crystal  space group  case  functional  calculated band gap [eV]
Mg₂C (magnesium methanide)  Fm-3m, cubic  +1.5% isotropic strain within the (110) plane  DFT-HSE06  1.32